Simulation summary

DFT (r2SCAN) gives Sr₂UMgO₆ [Fm3̄m, #225] an E_form of -3.26 eV per atom.
r2SCAN-L predicts that ordered ZrRu₂Sn₀.₂₅Ge₀.₇₅ [Pm3̄m, #221] has an E_form of -0.58 eV per atom.
MS-B86bl gives ordered Cd₀.₅Hg₀.₅GeP₁.₅As₀.₅ [P1, #1] (remark: doubtful: it includes the strain energy of another functional's geometry) an E_form of -0.03 eV per atom.
PET-OMAD-S (machine-learned potential) predicts that AuCu₂GaS₄ [Ama2, #40] has an E_form of -0.32 eV per atom.
SevenNet-0 (machine-learned potential) predicts that LiOsF6 [R-3] has an E_form of -2.08 eV per atom.
DFT (PBEsol) gives ordered In₂.₅Al₀.₅N₂P [R3, #146] an E_form of -0.08 eV per atom.
rev-vdW-DF2 predicts that NbSn₃S₂Se₆ [P2/m, #10] has an E_form of -0.47 eV per atom.
SCAN+rVV10 predicts that Cu₂HgSnS₂Te₂ [Fmm2, #42] has an E_form of -0.22 eV per atom.
hybrid DFT (HSE06) predicts that V₆NiPd [Pm3̄, #200] (remark: doubtful: it includes the strain energy of another functional's geometry) has an E_form of -0.15 eV per atom.
OFR2 predicts that Sr2RuFeSe6 [C2/m] (remark: not the ground state; doubtful: it includes the strain energy of another functional's geometry) has an E_form of -0.81 eV per atom.
DFT (PBEsol) gives Bi2Si2O7 [Fd-3m] an E_form of -1.92 eV per atom.
hybrid DFT (HSE06) predicts that KTe3 [C2/m] (remark: doubtful: it includes the strain energy of another functional's geometry) has an E_form of -0.44 eV per atom.